DFT results

## cubic Cu$_{2}$O in Pn$\bar{3}$m, No. 224, under uniaxial strain of -0.75% in the [001] direction
PBE+D3(BJ) results
remark: without LO-TO splitting
maximum zone-center phonon frequency (no LO-TO splitting): 646 cm^-1
experiment: unstrained Cu2O (Pn-3m): highest zone-centre phonon 637 cm⁻¹ (Γ4- (Γ15-) mode)